DFT results

Crystal & Case & Method & Remark & E_TS − E_IS [eV] \\
\hline
an O dangling bond (backed by one Si) near the interface of SiO2 on Si0.5Ge0.5(001) strained to Si & 5.3 Å into the amorphous SiO2 from interface 1, total charge 0, reaction: O-H + H′2 → O-H′ + HH′ & r2SCAN & one path at one site in one model; the reactants have a lower arrangement; the same calculation in HSE06 missed its lab check & 2.75 \\